[PBEsol] Sc3InN4 (Pm-3m, No. 221): frequency of the lowest Γ-point optical mode (negative values denote imaginary frequencies) = 158.5 cm^-1, ne − no = 0.000
[MACE-MPA-0 (machine-learned potential)] RuZr2N (Immm, No. 71): frequency of the lowest Γ-point optical mode (negative values denote imaginary frequencies) = -67.02 cm^-1
[MACE-MPA-0 (machine-learned potential)] Na2ScTiO4 (P2/m, No. 10): frequency of the lowest Γ-point optical mode (negative values denote imaginary frequencies) = 154.6 cm^-1
[PET-OMat-S (machine-learned potential)] Ba3Mg4La (P4/mmm, No. 123): frequency of the lowest Γ-point optical mode (negative values denote imaginary frequencies) = 39.46 cm^-1
[PET-OMat-S (machine-learned potential)] ZrMoN2 (P-6): frequency of the lowest Γ-point optical mode (negative values denote imaginary frequencies) = 182.5 cm^-1
[PET-MAD-S 1.6 (machine-learned potential)] Sr4N2FBr (R-3m): frequency of the lowest Γ-point optical mode (negative values denote imaginary frequencies) = 40.12 cm^-1
[MACE-MPA-0 (machine-learned potential)] NbIr2Ni (Cmcm): frequency of the lowest Γ-point optical mode (negative values denote imaginary frequencies) = 85.42 cm^-1
[PET-OMAD-S (machine-learned potential)] VW4C3 (I4/mcm, No. 140): frequency of the lowest Γ-point optical mode (negative values denote imaginary frequencies) = -371.3 cm^-1
[SevenNet-0+D3(BJ) (machine-learned potential)] C4H6I2N2Zn (Cmcm, No. 63), under 0.5 GPa pressure: frequency of the lowest Γ-point optical mode (negative values denote imaginary frequencies) = -28.74 cm^-1
[PET-OMat-S (machine-learned potential)] Y2Pt10In3Ga (Amm2): frequency of the lowest Γ-point optical mode (negative values denote imaginary frequencies) = 50.50 cm^-1
[SevenNet-l3i5 (machine-learned potential)] SrCu2GeO4 (I-42m): frequency of the lowest Γ-point optical mode (negative values denote imaginary frequencies) = -87.54 cm^-1
[PBEsol] RbMgP (P4/nmm, No. 129): frequency of the lowest Γ-point optical mode (negative values denote imaginary frequencies) = 74.02 cm^-1, average ε∞ = 6.279, direction-averaged n(0) = 2.506
[SevenNet-l3i5 (machine-learned potential)] Pd7Al (I4/mmm): frequency of the lowest Γ-point optical mode (negative values denote imaginary frequencies) = 89.73 cm^-1
[MACE-MPA-0 (machine-learned potential)] SiGe9 (I-4m2): frequency of the lowest Γ-point optical mode (negative values denote imaginary frequencies) = 66.36 cm^-1
[PET-OMat-S (machine-learned potential)] AgScS2 (P3m1, No. 156): frequency of the lowest Γ-point optical mode (negative values denote imaginary frequencies) = 45.53 cm^-1
[PBEsol] Co3PtGe4 (C2/m): frequency of the lowest Γ-point optical mode (negative values denote imaginary frequencies) = 35.02 cm^-1
[MACE-MPA-0 (machine-learned potential)] MgPbSnTe3 (P3m1, No. 156): frequency of the lowest Γ-point optical mode (negative values denote imaginary frequencies) = 41.62 cm^-1
[PET-OMat-S (machine-learned potential)] NiPd5In4 (C2/m, No. 12): frequency of the lowest Γ-point optical mode (negative values denote imaginary frequencies) = 24.18 cm^-1
[PET-OMat-S (machine-learned potential)] BaYCuTe2Se (Cmc2_1, No. 36): frequency of the lowest Γ-point optical mode (negative values denote imaginary frequencies) = 33.02 cm^-1
[r²SCAN] Li8Pb (I4/mmm, No. 139): frequency of the lowest Γ-point optical mode (negative values denote imaginary frequencies) = 109.5 cm^-1
[PET-OMat-S (machine-learned potential)] CaOsCoC2 (I-4m2, No. 119): frequency of the lowest Γ-point optical mode (negative values denote imaginary frequencies) = 87.21 cm^-1
[r²SCAN] NaHgTe (C2/m, No. 12): frequency of the lowest Γ-point optical mode (negative values denote imaginary frequencies) = 37.69 cm^-1
[PBEsol] AgCrRh2 (P4/mmm): frequency of the lowest Γ-point optical mode (negative values denote imaginary frequencies) = 102.0 cm^-1
[PBEsol] Sc5Ag4Li (P4/mmm, No. 123): frequency of the lowest Γ-point optical mode (negative values denote imaginary frequencies) = 50.18 cm^-1
[PET-OMat-S (machine-learned potential)] TaAu2Pd (Pmmn, No. 59): frequency of the lowest Γ-point optical mode (negative values denote imaginary frequencies) = 67.05 cm^-1
[SevenNet-0 (machine-learned potential)] HgCdSeTe (P3m1, No. 156): frequency of the lowest Γ-point optical mode (negative values denote imaginary frequencies) = 19.66 cm^-1
[PET-OMat-S (machine-learned potential)] Hf2Ir2Co2InGa (P-4m2, No. 115): frequency of the lowest Γ-point optical mode (negative values denote imaginary frequencies) = 81.03 cm^-1
[PET-OMAD-S (machine-learned potential)] WTi4C5 (R3m, No. 160): frequency of the lowest Γ-point optical mode (negative values denote imaginary frequencies) = 68.12 cm^-1
[rev-vdW-DF2] Sn2TiS6 (P-31m, No. 162): frequency of the lowest Γ-point optical mode (negative values denote imaginary frequencies) = -76.66 cm^-1
[MACE-MPA-0 (machine-learned potential)] Mn4Hg2SeTe5 (Cm): frequency of the lowest Γ-point optical mode (negative values denote imaginary frequencies) = 23.12 cm^-1
[SevenNet-0 (machine-learned potential)] Y3Pt2Hg3 (P-62m, No. 189): frequency of the lowest Γ-point optical mode (negative values denote imaginary frequencies) = 36.35 cm^-1
[PBEsol] CuZr (Pm-3m, No. 221), [111] axis strained uniaxially by +4.5%: frequency of the lowest Γ-point optical mode (negative values denote imaginary frequencies) = 134.4 cm^-1